Simulation summary

* Ruddlesden–Popper (RP) compound Ba3Zr2O7, stress-free, space group I4/mmm, the ideal Ruddlesden-Popper cell's axes a ≤ b: PBEsol on r2SCAN+rVV10 geometries (remark: not checked against measurements; functionals give different space groups) mean Born effective charge of Ba along a 2.61 e, mean Born effective charge of Ba along b 2.61 e, mean Born effective charge of Ba along c 2.92 e, mean Born effective charge of Zr along a 5.98 e, mean Born effective charge of Zr along b 5.98 e, mean Born effective charge of Zr along c 5.53 e